First-principles data

| Formula | Space group | System | Functional | Result |
|---|---|---|---|---|
| WH | P63/mmc | -4.5% biaxial strain in the (0001) plane | HSE06 hybrid DFT | theoretical electronic band gap 0.00 eV |
| MgZnGeO4 | Cmc21 | - | GGA-PBEsol | static k value 19.6 |
| intermetallic Ca3Pt2Au | P4/mmm | - | GGA-PBEsol | DOS near EF (about ±0.2 eV) 0.358 states/eV per atom |
| CsRbOsO2F4 | Cm | +3% biaxial strain in the (001) plane | r2SCAN meta-GGA | static k value 9.5 |
| MnCr2Se4 (manganese chromium selenide) | P-1 | -1% biaxial strain in the (001) plane | GGA-PBEsol | d_max from Mn to its first coordination shell 2.599 angstrom; ε⊥ (normal to the (001) plane) 0.903 % |
| intermetallic Au4Li | I4/mmm | - | GGA-PBEsol | V/N 16.1 Å3/atom |
| intermetallic Nb2VMn3 | P4/mmm | +1% biaxial strain in the (110) plane | HSE06 hybrid DFT | DOS near EF (about ±0.2 eV) 0.224 states/eV per atom; energy relative to the unstrained structure 3.678 meV atom⁻¹; average in-plane normal stress (+ tensile, − compressive) 4.425 GPa |
| ScGaCO | P63mc | - | HSE06 hybrid DFT | theoretical Eg^dir 3.382 eV |